First-principles data

Within AFQMC on cohesion (against r²SCAN), CaBeO2 (I-42d) is found to have a ΔE_coh (AFQMC − DFT) of -0.15 eV/atom.

Within r²SCAN, Cr2B3 (Cmcm) is found to have a formation energy per atom of -0.37 eV/atom.